formula, space group, method, magnetic moment [μ_B/atom]
LiTeF5, No. 5, LDA, 0.0
ZnIr2S4, Fd-3m, r2SCAN+rVV10, 0.0
LaBeN2, No. 71, r2SCAN, 0.0
ZnGa2SiP4, No. 121, r2SCAN+rVV10, 0.0
Co8S9Cl60, No. 5, r2SCAN, 0.0
Hg2SnCl6, R3m, r2SCAN, 0.0
Ra2BaI3F3, No. 129, r2SCAN, 0.0
B2 YAu, -, r2SCAN, 0.0
Ba2BiTaO6, R-3, r2SCAN+rVV10, 0.0
AcNiGe3, No. 107, r2SCAN, 0.0
ordered SrBiI0.5Br0.5, No. 99, rev-vdW-DF2, 0.0
Ni2AlTe2, R-3m, r2SCAN+rVV10, 0.0
barium sulfide (BaS), No. 194, r2SCAN, 0.0
Pb2SnF6, P21/c, r2SCAN+rVV10, 0.0
matlockite-type lanthanum oxychloride, -, r2SCAN+D4, 0.0
Ca(SCN)Cl, No. 62, r2SCAN+rVV10, 0.0
BiSbO2I2, No. 8, r2SCAN, 0.0
NaBCl4, No. 88, r2SCAN+rVV10, 0.0
NaBa(CO3)F, No. 187, r2SCAN, 0.0
NaPd, No. 187, r2SCAN, 0.0
tellurium dioxide (TeO2), No. 113, PBEsol, 0.0
AgCrGeS4, No. 74, r2SCAN, 0.0
BeGa2O4, No. 122, r2SCAN, 0.0
edgarbaileyite (Hg6Si2O7), -, r2SCAN, 0.0
CsTaO2F2, P4/mmm, HSE06, 0.0
BaPd3In2, No. 183, r2SCAN, 0.0
NbI2Cl3, Pmmn, rev-vdW-DF2, 0.0
K2AuAs, No. 67, r2SCAN+rVV10, 0.0
ThMn2Si2, No. 139, r2SCAN, 0.0
ordered Mg0.5Zn0.5GeO3, No. 146, HSE06, 0.0
LiAgBr2, No. 123, r2SCAN+rVV10, 0.0
K2LaClF4, P4/mmm, r2SCAN+rVV10, 0.0